First-principles data

Calculations on the (100) surface of intermetallic V5W2Cr (space group I4/mmm) (4.2 Å thick film) with HSE06 (remark: doubtful) yield a D(E) averaged from about 0.2 eV below to about 0.2 eV above EF of 1.170 states/eV per atom.
With r²SCAN+rVV10, we obtain for the (010) surface of Ca2Fe2Ge2N (space group C2/m) (9.8 Å thick film) a D(E) averaged from about 0.2 eV below to about 0.2 eV above EF of 0.629 states/eV per atom.
Calculations on the (010) surface of hafnium phosphide Hf3P (space group Cmcm) (5.1 Å thick film) with r²SCAN+SOC yield a D(E) averaged from about 0.2 eV below to about 0.2 eV above EF of 1.130 states/eV per atom.
With PBEsol, we obtain for CaYPt2 (space group Fm-3m) a D(E) averaged from about 0.2 eV below to about 0.2 eV above EF of 0.422 states/eV per atom and an average band velocity magnitude at EF of 8.268 10⁵ m/s.
With PBEsol, we obtain for the (100) surface of plutonium osmium silicide PuOs2Si2 (space group I4/mmm) (6.1 Å thick film) a D(E) averaged from about 0.2 eV below to about 0.2 eV above EF of 2.321 states/eV per atom, a spin polarization near the Fermi level of 73.39 % and a largest atomic spin magnetic moment of 5.031 μB.
With r²SCAN, we obtain for Sr2In2Al (space group C2/m) a D(E) averaged from about 0.2 eV below to about 0.2 eV above EF of 0.439 states/eV per atom.
With HSE12s, we obtain for the (10-11) surface of Rh3In4 (space group R-3m) (11.5 Å film) a D(E) averaged from about 0.2 eV below to about 0.2 eV above EF of 0.528 states/eV per atom.
Calculations on the (100) surface of intermetallic PtPd3 (space group I4/mmm) (5.8 Å thick film) with r²SCAN yield a D(E) averaged from about 0.2 eV below to about 0.2 eV above EF of 1.839 states/eV per atom.
With HSE06, we obtain for the (100) surface of intermetallic CaLa2Pt2 (space group P4/mbm) (4.0 Å thick film) a D(E) averaged from about 0.2 eV below to about 0.2 eV above EF of 0.768 states/eV per atom.
Calculations on the (10-10) surface of CoPt5 (space group P-62m) (12.3 Å film) with HISS yield a D(E) averaged from about 0.2 eV below to about 0.2 eV above EF of 0.420 states/eV per atom, a spin polarization near the Fermi level of -34.92 % and a largest atomic spin magnetic moment of 2.620 μB.
Calculations on the (100) surface of yttrium iron arsenide YFe4As2 (space group P42/mnm) (7.1 Å thick film) with HSE06 yield a D(E) averaged from about 0.2 eV below to about 0.2 eV above EF of 0.311 states/eV per atom, a spin polarization near the Fermi level of -37.04 % and a largest atomic spin magnetic moment of 2.944 μB.
Calculations on Hf2Zr2CN (space group Cmmm) with GAM yield a D(E) averaged from about 0.2 eV below to about 0.2 eV above EF of 0.479 states/eV per atom.